[DFT (r2SCAN)] VMn2CrTa2 (space group C2/m, No. 12) (remark: doubtful): volume = 14.0 Å³/atom